Crystal; Space group; Case; Functional; Remark; Volume [Å³ per atom]
V2S3; R-3c; at 2 GPa; r2SCAN; -; 15
Ni₃Ag; #12; -; PBEsol; doubtful: it relaxed to a cell whose proportions differ from the given one's by over 8%; 12